First-principles data

cubic gallium(III) nitride, +2.25% uniaxial strain parallel to [111]
functional: TM
energy relative to the unstrained structure: 6.342 meV per atom
stress along the uniaxial loading direction (positive for tension): 7.502 GPa